Simulation summary

| compound | space group | system | experimental value | theory | E_vac − E_VBM [eV] |
|---|---|---|---|---|---|
| SrAlSiH (11-20) surface | P3m1, No. 156 | 12.6 Å thick layer | - | DFT-PBEsol | 4.12 |
| B3 AlAs (110) surface | - | 16.1 Å thick layer | AlAs (F-43m): ionisation energy = 6 eV | DFT-PBEsol | 5.36 |
| CaZnSi (11-20) surface | P6_3/mmc, No. 194 | 10.4 Å thick layer | - | MS-B86bl | 3.86 |
| NdY3S6 (001) surface | P2_1/m, No. 11 | 10.6 Å thick layer | - | DFT-HSE06 | 5.83 |
| orthorhombic KCN (001) surface | Pmmn, No. 59 | 21.1 Å thick layer | - | MVS | 6.70 |
| Ga3NPAs | Imm2 | (010) surface, 3.7 Å film | - | DFT-PBEsol | 4.71 |
| Ba2AuP | - | thin (110)-oriented layer, roughly 8 angstroms thick, using the ordered phase's crystallographic axes, outermost phosphorus atoms replaced by arsenic | - | DFT-HSE06 | 3.11 |
| LiMgCl2Br (010) surface | P2_1/m, No. 11 | 11.3 Å thick layer | - | DFT-HSE06 | 7.93 |